Calculated properties

Within vdW-DF-cx, Ga₂In₂PSb₃ (R3m) (remark: doubtful: it includes the strain energy of another functional's geometry) is found to have an energy of formation of -0.10 eV/atom.